Simulation summary

Q: What does r2SCAN meta-GGA give for TlAgS2 (I-42d)?
A: The net magnetic moment is 0.00 μB per atom.

Task: estimate the r2SCAN meta-GGA result for V36MoRh17C18 (P-6m2, No. 187).
Answer: net magnetic moment 0.00 μB per atom

Q: What does r2SCAN+rVV10 give for Cs3(SH)S (P2_1/c, No. 14)?
A: The net magnetic moment is 0.00 μB per atom.

Task: estimate the HSE06+D3 result for CdGa4Sb4Te (R3m, No. 160).
Answer: net magnetic moment 0.00 μB per atom

Q: What does r2SCAN meta-GGA give for Rh6Pd5 (P-1, No. 2) (remark: the magnetic order is undecided)?
A: The net magnetic moment is 0.26 μB per atom.

Task: estimate the r2SCAN meta-GGA result for ScFe2SiC (Cmcm).
Answer: net magnetic moment 0.00 μB per atom

Task: estimate the r2SCAN+rVV10 result for Sr2Pd2Sn (C2/c, No. 15).
Answer: net magnetic moment 0.00 μB per atom

Q: What does r2SCAN meta-GGA give for Ba24Zr5MoO36 (P-3, No. 147) (remark: the magnetic order is undecided)?
A: The net magnetic moment is 0.03 μB per atom.

Q: What does HSEsol give for PbMg24Zn7Te32 (P-43m, No. 215)?
A: The net magnetic moment is 0.00 μB per atom.

Task: estimate the r2SCAN meta-GGA result for Cr8Rh (I4/mmm).
Answer: net magnetic moment 0.00 μB per atom

Q: What does r2SCAN meta-GGA give for HfNiBi (Pmma, No. 51)?
A: The net magnetic moment is 0.00 μB per atom.

Task: estimate the r2SCAN meta-GGA result for Al35GeAs36 (P-3m1, No. 164).
Answer: net magnetic moment 0.00 μB per atom

Q: What does DFT-LDA give for NiPt3Si4 (P2_1/m, No. 11)?
A: The net magnetic moment is 0.00 μB per atom.

Task: estimate the r2SCAN+rVV10 result for Y4CN (Imma, No. 74).
Answer: net magnetic moment 0.00 μB per atom

Task: estimate the r2SCAN meta-GGA result for NbOsSi (Pnma).
Answer: net magnetic moment 0.00 μB per atom

Task: estimate the HSE06 hybrid DFT result for NdCrO4 (I41/amd) (remark: 4f moments left out).
Answer: net magnetic moment 0.00 μB per atom

Q: What does HSE06 hybrid DFT give for MnIn7V8O32 (P-1, No. 2) (remark: the magnetic order is undecided)?
A: The net magnetic moment is 0.08 μB per atom.

Task: estimate the r2SCAN+rVV10 result for CsHg2 (Imma, No. 74).
Answer: net magnetic moment 0.00 μB per atom

Q: What does DFT (PBEsol) give for Sc5Te2 (Cmcm)?
A: The net magnetic moment is 0.00 μB per atom.

Q: What does HSE06 hybrid DFT give for Ba2La2O5 (Cmce, No. 64)?
A: The net magnetic moment is 0.00 μB per atom.

Task: estimate the HSE06 hybrid DFT result for Cu16Cd7SnSi8S32 (Cm, No. 8).
Answer: net magnetic moment 0.00 μB per atom

Q: What does r2SCAN+rVV10 give for wurtsalt ZnZrN2 (P3m1, No. 156)?
A: The net magnetic moment is 0.00 μB per atom.

Q: What does DFT (PBEsol) give for LaNi2P2 (I4/mmm, No. 139)?
A: The net magnetic moment is 0.00 μB per atom.

Q: What does r2SCAN meta-GGA give for MgZrAu4 (C2/m, No. 12)?
A: The net magnetic moment is 0.00 μB per atom.

Q: What does r2SCAN meta-GGA give for SrMg6In2 (P4/mmm, No. 123)?
A: The net magnetic moment is 0.00 μB per atom.

Task: estimate the r2SCAN meta-GGA result for UFe2Ge2 (I4/mmm, No. 139).
Answer: net magnetic moment 0.50 μB per atom

Task: estimate the r2SCAN+U result for Y2Ru2O7 (Fd-3m) (remark: the magnetic order is undecided).
Answer: net magnetic moment 0.00 μB per atom

Q: What does r2SCAN meta-GGA give for Ti7WAl24 (P4/mmm, No. 123)?
A: The net magnetic moment is 0.00 μB per atom.

Task: estimate the r2SCANh result for ordered Hg0.5Cd0.5Se0.5S0.5 (R3m, No. 160).
Answer: net magnetic moment 0.00 μB per atom

Q: What does r2SCAN meta-GGA give for RbTiWO5F (Ima2, No. 46)?
A: The net magnetic moment is 0.00 μB per atom.

Q: What does r2SCAN meta-GGA give for Hf15SnO32 (Im-3m, No. 229)?
A: The net magnetic moment is 0.00 μB per atom.

Q: What does DFT (PBEsol) give for Ni8Pd3As4 (Fm-3m, No. 225)?
A: The net magnetic moment is 0.00 μB per atom.